Computed values

1. GeSi₂ (P3m1), neutral vacant germanium site (site 3 of 4), supercell of 48 atoms, under germanium-rich conditions: LDA (remark: doubtful) ΔE_f 3.13 eV
2. WS₃ (Imma), neutral lithium interstitial defect, supercell of 32 atoms, under sulfur-rich conditions: PET-OMat-S (machine-learned potential) ΔE_f -1.92 eV
3. Fe₆CoPt (P4/mmm), neutral vacant cobalt site, 32-site supercell, all Δμ = 0 relative to the elemental phases: PET-OMat-S (machine-learned potential) ΔE_f 1.84 eV
4. Na₄CaCS (P-6m2), neutral vacant carbon site, 28-site supercell, all Δμ = 0 relative to the elemental phases: PET-MAD-S 1.6 (machine-learned potential) ΔE_f -0.51 eV
5. ScZnInO₄ (R3m), neutral vacant scandium site, 28-site supercell, all Δμ = 0 relative to the elemental phases: MACE-MPA-0 (machine-learned potential) ΔE_f 11.34 eV
6. GeSi₅N₈ (Pm), neutral vacant silicon site (site 5 of 5), 28-site supercell, all Δμ = 0 relative to the elemental phases: MACE-MPA-0+D3(BJ) (machine-learned potential) ΔE_f 11.90 eV
7. Hf₃ZrO₈ (Amm2), neutral vacant hafnium site (site 1 of 2), 24-site supercell, all Δμ = 0 relative to the elemental phases: PBEsol ΔE_f 16.58 eV
8. Mg4ZnO5 (R-3m), neutral Zn vacancy, 40-atom cell, from the pure elements: r²SCAN ΔE_f 5.99 eV
9. Sb4SeTe5 (P1), neutral Sb vacancy (site 3 of 4), 30-atom cell, from the pure elements: PET-MAD-S 1.6 (machine-learned potential) ΔE_f 1.30 eV
10. AlB2-type NbB₂ (P6/mmm), neutral vacant boron site, supercell of 24 atoms, under niobium-rich conditions: PBEsol ΔE_f -0.62 eV
11. SnSSe (I4₁md), neutral vacant sulfur site, 24-site supercell, all Δμ = 0 relative to the elemental phases: PET-OMat-S (machine-learned potential) ΔE_f 1.21 eV
12. AlCu (P4/mmm), neutral Al vacancy, 32-atom cell, Cu-rich: PBEsol ΔE_f 0.35 eV
13. W₃MoS₈ (Pmm2), neutral sulfur on the tungsten site (site 2 of 3), 24-site supercell, all Δμ = 0 relative to the elemental phases: PBE+D3(BJ) ΔE_f 5.72 eV
14. Mg₃ZnN (R-3m), neutral nitrogen on the zinc site, 40-site supercell, all Δμ = 0 relative to the elemental phases: LDA (remark: doubtful: it includes the strain energy of another functional's geometry) ΔE_f -1.22 eV
15. BaSrTiO₄ (I4mm), neutral barium on the strontium site, 35-site supercell, all Δμ = 0 relative to the elemental phases: PBEsol ΔE_f 0.31 eV
16. WSe₂, neutral tungsten on the selenium site in a sheet, supercell of 36 atoms, under tungsten-rich conditions: MACE-MPA-0 (machine-learned potential) ΔE_f 3.52 eV
17. GaAl₄Sb₅ (R3m), neutral vacant gallium site, 40-site supercell, all Δμ = 0 relative to the elemental phases: MACE-MPA-0 (machine-learned potential) ΔE_f 1.56 eV
18. NiTe₂ (Pa-3), neutral nickel on the tellurium site, supercell of 24 atoms, under tellurium-rich conditions: SevenNet-l3i5 (machine-learned potential) ΔE_f 2.06 eV
19. SnGeO₄ (Pnc2), neutral germanium on the tin site, 24-site supercell, all Δμ = 0 relative to the elemental phases: PBEsol ΔE_f 0.20 eV
20. hexagonal GaN, neutral interstitial gallium, (0001) biaxial strain ε = +0.75%, 36-atom cell, N-rich limit: r²SCAN ΔE_f 10.36 eV
21. ScGeBi3Te7 (P3m1), neutral Bi vacancy (site 2 of 3), 36-atom cell, from the pure elements: r²SCAN+rVV10 (remark: doubtful) ΔE_f 2.23 eV
22. Bi₄SeS (P-3m1), neutral vacant sulfur site, 36-site supercell, all Δμ = 0 relative to the elemental phases: vdW-DF2 (remark: doubtful: it includes the strain energy of another functional's geometry) ΔE_f 0.87 eV
23. tetragonal CsAuCl₃ perovskite (I4/mmm), neutral interstitial chlorine, 30-site supercell, all Δμ = 0 relative to the elemental phases: r²SCAN (remark: doubtful: it includes the strain energy of another functional's geometry) ΔE_f 1.00 eV
24. SrGe2 (P-3m1), neutral Ge vacancy, 27-atom cell, Ge-rich: PBEsol ΔE_f 1.26 eV
25. TaNbP₂ (Cm), neutral interstitial tantalum, 36-site supercell, all Δμ = 0 relative to the elemental phases: r²SCAN ΔE_f 6.23 eV
26. RhIrO₄ (Cmmm), neutral interstitial oxygen, 24-site supercell, all Δμ = 0 relative to the elemental phases: r²SCAN (remark: doubtful: it includes the strain energy of another functional's geometry) ΔE_f 3.46 eV
27. ScGaYAlN₄ (Pm), neutral vacant nitrogen site (next to 2 Ga, 1 Sc and 1 Y), 32-site supercell, all Δμ = 0 relative to the elemental phases: MACE-MPA-0 (machine-learned potential) ΔE_f 2.53 eV
28. SrCeO₃ (P3m1), neutral vacant oxygen site (9-fold site), 45-site supercell, all Δμ = 0 relative to the elemental phases: r²SCAN (remark: doubtful: it includes the strain energy of another functional's geometry) ΔE_f 3.77 eV
29. W₄S₇Te (P3m1), neutral vacant tungsten site (site 3 of 4), 36-site supercell, all Δμ = 0 relative to the elemental phases: PET-OMAD-S+D3(BJ) (machine-learned potential) ΔE_f 6.11 eV
30. TiIrSi (Pnma), neutral silicon on the titanium site, 24-site supercell, all Δμ = 0 relative to the elemental phases: PBE (remark: doubtful: it includes the strain energy of another functional's geometry) ΔE_f 3.34 eV
31. InAl2P2As (P3m1), neutral O interstitial, 24-atom cell, from the pure elements: r²SCAN (remark: doubtful: it includes the strain energy of another functional's geometry) ΔE_f -2.27 eV
32. Pt₃S₂Se₄ (P3m1), neutral vacant sulfur site (site 1 of 2), 36-site supercell, all Δμ = 0 relative to the elemental phases: LDA (remark: doubtful: it includes the strain energy of another functional's geometry) ΔE_f 2.14 eV